Calculations on NiS₆Br₂ (P1̄) with r2SCAN+rVV10 yield a smallest sulfur–sulfur separation d_min of 2.04 Å, a nearest-neighbour bond length d(Ni–S) of 2.17 Å and a nearest-neighbour bond length d(Ni–Br) of 2.32 Å.